First-principles data

PdZrAs2, thin (100)-oriented layer, around 8 Å in thickness, indices relative to the ordered structure's axes, outermost Pd exchanged for Zn by GGA-PBEsol → mean distance to the nearest neighbour 2.615 Å, height between the outermost atoms 6.118 Å, distance from a replaced site to the nearest atom of the rest of the film 2.524 Å
(0001)-oriented Sc4Rh2Ga surface (space group R-3m), 21.8 Å thick film by r2SCAN meta-GGA → mean distance to the nearest neighbour 2.744 Å, distance between the film's outermost nuclei 20.28 Å, shortest distance between two atoms 2.718 Å
(010)-oriented Hf2CoAu surface (space group P21/m), 8.3 Å thick film by r2SCAN meta-GGA → mean distance to the nearest neighbour 2.544 Å, distance between the film's outermost nuclei 6.395 Å, shortest distance between two atoms 2.465 Å
ZrTa8Nb2, thin (001)-oriented layer, around 7 Å in thickness, indices relative to the ordered structure's axes, outermost Ta exchanged for V by GGA-PBEsol → mean distance to the nearest neighbour 2.677 Å, height between the outermost atoms 5.819 Å, distance from a replaced site to the nearest atom of the rest of the film 2.615 Å
(10-11)-oriented D019 WIr3 surface (space group P63/mmc), 6.4 Å thick film by r2SCAN meta-GGA → mean distance to the nearest neighbour 2.613 Å, distance between the film's outermost nuclei 5.681 Å, shortest distance between two atoms 2.589 Å
(110)-oriented Sc5SiS4 surface (space group I4/m), 17.5 Å thick film by r2SCAN meta-GGA → mean distance to the nearest neighbour 2.563 Å, distance between the film's outermost nuclei 16.71 Å, shortest distance between two atoms 2.426 Å
In8Se, (100) film, about 11 Å thick, with Ga for the outermost In by GGA-PBEsol → mean distance to the nearest neighbour 3.003 Å, height between the outermost atoms 8.719 Å, distance from a replaced site to the nearest atom of the rest of the film 2.785 Å
(100)-oriented IrZn8 surface (space group I4/mmm), 12.2 Å thick film by r2SCAN meta-GGA → mean distance to the nearest neighbour 2.627 Å, distance between the film's outermost nuclei 10.87 Å, shortest distance between two atoms 2.576 Å
(100)-oriented BaMg2Si2 surface (space group I4/mmm), 6.9 Å thick film by r2SCAN meta-GGA → mean distance to the nearest neighbour 2.725 Å, distance between the film's outermost nuclei 4.794 Å, shortest distance between two atoms 2.382 Å
(11-20)-oriented BaLa2Pt surface (space group R-3m), 4.2 Å thick film by r2SCAN meta-GGA → mean distance to the nearest neighbour 3.197 Å, distance between the film's outermost nuclei 2.777 Å, shortest distance between two atoms 2.781 Å
Hf5AlPb2 (space group I4/mcm), (101) surface, 9.8 Å film by r2SCAN meta-GGA → mean distance to the nearest neighbour 2.869 Å, distance between the film's outermost nuclei 8.591 Å, shortest distance between two atoms 2.757 Å
PdF3 (palladium trifluoride) (space group P321), (10-10) surface plane, 10.9 Å thick film by r2SCAN meta-GGA → mean distance to the nearest neighbour 1.937 Å, distance between the film's outermost nuclei 8.783 Å, shortest distance between two atoms 1.850 Å